DFT results

## vacant O site in amorphous InGaZnO₄ (3 K/ps quench), sample mean
HSE06 + transition-state theory with r2SCAN prefactors results
remark: a learned potential made the glass; not checked against measurements
defect diffusivity at 100 °C in charge state +2, as log10(D in cm²/s): -22.4
defect diffusivity at 200 °C in charge state +2, as log10(D in cm²/s): -17.8
defect diffusivity at 300 °C in charge state +2, as log10(D in cm²/s): -14.9
defect diffusivity at 400 °C in charge state +2, as log10(D in cm²/s): -12.8